First-principles data

double perovskite Ba2CaWO6 in #225 by r2SCAN -> crystal density 6.65 g/cm3, energy above the lowest-energy combination of other phases -69 meV per atom, cohesive energy 6.18 eV/atom
InPS4 in #82 by r²SCAN+rVV10 -> crystal density 3.16 g/cm3, energy above the lowest-energy combination of other phases 1 meV per atom, cohesive energy 3.58 eV/atom [experiment: density 3.177 g/cm³ (tetragonal, calculated from X-ray cell)]
KAu2Bi4 in #136 by r²SCAN+rVV10 -> crystal density 10.37 g/cm3, energy above the lowest-energy combination of other phases 49 meV per atom, cohesive energy 2.80 eV/atom, density of states at the Fermi energy 0.27 per eV per atom
CaNi6Zn6 in #71 by r2SCAN -> crystal density 7.59 g/cm3, energy above the lowest-energy combination of other phases 37 meV per atom, cohesive energy 3.20 eV/atom, density of states at the Fermi energy 0.51 per eV per atom